DFT results

Formula, Symmetry, System, Functional, Incompressibility [GPa]
Al4SnO8, C2/m, -, DFT (PBEsol), 168
Co3Ni2Si10, I4/mmm, -, MACE-MPA-0 (machine-learned potential), 191
antiperovskite GaCr3N, Pm-3m, -, DFT (PBEsol), 262
AlNb2CN2, I4mm, -, SevenNet-l3i5 (machine-learned potential), 273
PdRb2C2, P-3m1, -, DFT-LDA, 41
CdZn4S5, R3m, -, SevenNet-l3i5+D3(BJ) (machine-learned potential), 73
Al4TeSe2S, P3m1, on the lattice of Ga4TeSe2S, r2SCAN+D3(BJ), 36
Ga4PAs2Sb, Cm, -, GFN1-xTB (tight binding), 59
Hg3Cd2Se3Te2, R3m, -, MACE-MPA-0 (machine-learned potential), 37
Zn2Ag2Sr, I4/mmm, -, PET-OMAD-S (machine-learned potential), 58
Cu3AgO2, R-3m, -, SevenNet-0 (machine-learned potential), 78
PtHfS4, P2/m, -, SevenNet-0+D3(BJ) (machine-learned potential), 54
In3Al4As3Sb4, R3m, -, PET-OMAD-S (machine-learned potential), 51
Zr2InSi, P63/mmc, -, MACE-MPA-0 (machine-learned potential), 96
Zn3MgSe4, P3m1, -, SevenNet-0 (machine-learned potential), 54
Mg3Cu3Bi4, P-43m, -, PET-OMAD-S (machine-learned potential), 46